Formula; Symmetry; Case; Method; Result
Mo3Si (trimolybdenum silicide); Fm-3m, No. 225; Ga_Si defect, 1/8 substitution; r2SCAN meta-GGA; density of states within about 0.4 eV of the Fermi level 0.694 states/eV per atom
NbSiC2; P3m1, No. 156; Mo_Nb defect (site 2 of 2), 1/8 substitution; DFT-LDA; density of states within about 0.4 eV of the Fermi level 0.325 states/eV per atom
HfSeTe; -; Sb_Se defect in a sheet, 25% Sb substitution; DFT (PBEsol); density of states within about 0.4 eV of the Fermi level 0.271 states/eV per atom
TiNb2Al9; C2/m, No. 12; neutral Ti_Nb defect, 24 atoms per supercell; SCAN; density of states within about 0.4 eV of the Fermi level 0.302 states/eV per atom
ordered Mo3Ga0.5Al0.5; Pm-3, No. 200; -; DFT (PBEsol); density of states within about 0.4 eV of the Fermi level 0.437 states/eV per atom
ordered Hf0.8Zr0.2N; R-3m, No. 166; -; DFT (PBE); density of states within about 0.4 eV of the Fermi level 0.317 states/eV per atom
ordered Hf0.5Zr0.5N; I41/amd, No. 141; neutral Vac_Zr defect, 32 atoms per supercell; DFT (PBEsol); density of states within about 0.4 eV of the Fermi level 0.259 states/eV per atom
Si2CGe; Pmm2; B substituting for Si (next to 2 Ge and 2 Si), 1 in 16; r2SCAN meta-GGA; density of states within about 0.4 eV of the Fermi level 0.107 states/eV per atom
PtPdTe2S2; Pm, No. 6; -; DFT-LDA; density of states within about 0.4 eV of the Fermi level 0.369 states/eV per atom
LuAu3Al7; R-3c, No. 167; Cd_Au defect, 1/12 substitution; DFT (PBE); density of states within about 0.4 eV of the Fermi level 0.179 states/eV per atom
TiTaSi2; P-6m2, No. 187; -; r2SCAN meta-GGA; density of states within about 0.4 eV of the Fermi level 0.457 states/eV per atom
ordered TiW0.5Mo0.5Si2; Pmm2, No. 25; Sb_Si defect (next to 2 Mo, 6 Si, 3 Ti and 1 W), 25% Sb substitution; DFT (PBEsol); density of states within about 0.4 eV of the Fermi level 0.602 states/eV per atom
VMoSTe3; P3m1, No. 156; I_Te defect (site 2 of 3), 1/12 substitution; r2SCAN meta-GGA; "density of states within about 0.4 eV of the Fermi level 0.273 states/eV per atom; spin polarisation near the Fermi level 34.02 %; net spin moment of the cell 4.844 μB; largest spin moment on one atom 1.475 μB"
GeSiCSn; P63mc, No. 186; Ga_Ge defect, 1/8 substitution; DFT (PBEsol); density of states within about 0.4 eV of the Fermi level 0.102 states/eV per atom
ordered Si0.5Ge0.5; C2/c, No. 15; neutral Vac_Si defect, 32 atoms per supercell; DFT (PBEsol); density of states within about 0.4 eV of the Fermi level 0.201 states/eV per atom
TaWSSe3; P3m1, No. 156; vanadium-on-Ta substitution, 1/4 substitution; r²SCAN+D3(BJ)-ATM; "density of states within about 0.4 eV of the Fermi level 0.229 states/eV per atom; spin polarisation near the Fermi level 2.45 %; net spin moment of the cell 2.109 μB; largest spin moment on one atom 1.352 μB"
InCu3O2; R-3m; Zn substituting for In, 1 in 4; DFT (PBE); density of states within about 0.4 eV of the Fermi level 0.152 states/eV per atom
HfTaC2; R-3m, No. 166; W_Ta defect, 25% W substitution; r2SCAN meta-GGA; density of states within about 0.4 eV of the Fermi level 0.273 states/eV per atom
β-lanthanum metal; -; -; DFT (PBEsol); density of states within about 0.4 eV of the Fermi level 1.666 states/eV per atom
YTaSe6; Pm, No. 6; -; PBE+D3(BJ); density of states within about 0.4 eV of the Fermi level 0.269 states/eV per atom
PdSe2 (palladium diselenide); Pa-3, No. 205; Au_Pd defect, 1/8 substitution; r2SCAN meta-GGA; density of states within about 0.4 eV of the Fermi level 0.543 states/eV per atom
delta′-niobium(III) nitride; P63/mmc, No. 194; -; r2SCAN meta-GGA; density of states within about 0.4 eV of the Fermi level 0.178 states/eV per atom
TaW3Si8; Fmmm, No. 69; Al_Si defect (next to 5 Si and 5 W), 1/16 substitution; DFT (PBE); density of states within about 0.4 eV of the Fermi level 0.258 states/eV per atom
Ba3Ti2NbO9; P-3m1, No. 164; -; DFT (PBE); "density of states within about 0.4 eV of the Fermi level 0.198 states/eV per atom; energy of mixing from BaTiO3 and BaNbO3 in the Pm-3m structure -22.58 meV/atom"